DFT results

With r2SCAN meta-GGA, we obtain for LuFe6Ge6 (P6/mmm, #191) (remark: metallic, and in good metals electrons carry most of the heat) a bulk over shear modulus of 1.55, a longitudinal sound speed of 5.33 km/s, a transverse sound speed of 3.14 km/s, a mean sound speed of 3.48 km/s, a Debye temperature of 429 K and a minimum lattice thermal conductivity of 1.1 W/(m K).
Calculations on MoNi5Pt6 (Immm, #71) with r2SCAN meta-GGA yield a magnetisation of 0.14 T and a spin polarisation at Fermi level of -25 %.